DFT results

## GeSb2S2Te2 [R3m], at 4 GPa
rev-vdW-DF2 results
volume: 24.3 Å³ per atom

## Pb2Co2Y [I4/mmm]
DFT-PBEsol results
volume: 20.3 Å³ per atom

## Ni4Co2FeMn [Pmm2]
DFT-PBE results
longest distance from Co to its first shell of neighbours: 2.538 Å

## Ga3InAs2Sb2 [Amm2], +1.5% biaxial strain in the (010) plane
DFT-r2SCAN results
energy relative to the unstrained cell: 4.130 meV/atom
mean in-plane stress, positive in tension: 1.699 GPa